Calculated properties

Q: What does r²SCAN on HSE06 geometries give for Al on Hf's site next to W on Hf's site in HfZrO4 in Pc (polar orthorhombic phase, Hf and Zr in alternate (001) planes, charge 0, spin 1/2, about C1 symmetry, nucleus: Hf with 7 O at 2.03 to 2.26 Å, 3.79 Å from the atom with the most spin) (remark: hardly checked against measurements for such a metal; the isotropic part lacks core polarization)?
A: The isotropic ¹⁷⁷Hf hyperfine coupling a is 3.28 MHz and the axial ¹⁷⁷Hf hyperfine coupling b (A∥ = a + 2b) is 0.36 MHz.

Task: estimate the DD-PBE0 on HSE06 geometries result for a Mg_{Hf}-Y_{Hf} pair in monoclinic HfO₂ (charge 0, spin 1/2, about C1 symmetry, nucleus: Hf with 7 O at 2.09 to 2.26 Å, 3.1 Å from the atom with the most spin) (remark: the isotropic part lacks core polarization).
Answer: isotropic ¹⁷⁷Hf hyperfine coupling a -6.88 MHz and axial ¹⁷⁷Hf hyperfine coupling b (A∥ = a + 2b) 0.32 MHz

Task: estimate the HSE06 hybrid DFT result for B on Si's site next to a vacancy of O in HfSiO4 in I41/amd (charge 0, spin 1/2, about Cs symmetry, nucleus: Hf with 8 O at 2.12 to 2.29 Å, 6.58 Å from the atom with the most spin) (remark: hardly checked against measurements for such a metal; the orbital term is left out, and may be large; the isotropic part lacks core polarization).
Answer: isotropic ¹⁷⁷Hf hyperfine coupling a 17.7 MHz and axial ¹⁷⁷Hf hyperfine coupling b (A∥ = a + 2b) 0.61 MHz

Task: estimate the DD-PBE0 on HSE06 geometries result for Hf on Al's site next to Zr on Al's site in alpha-Al2O3 in R-3c (charge -1, spin 1/2, about C1 symmetry, nucleus: Hf with 6 O at 2.06 to 2.21 Å, part of the defect, 2.56 Å from the atom with the most spin) (remark: hardly checked against measurements for such a metal; the orbital term is left out, and may be large; the isotropic part lacks core polarization).
Answer: isotropic ¹⁷⁷Hf hyperfine coupling a 8.91 MHz and axial ¹⁷⁷Hf hyperfine coupling b (A∥ = a + 2b) -7.38 MHz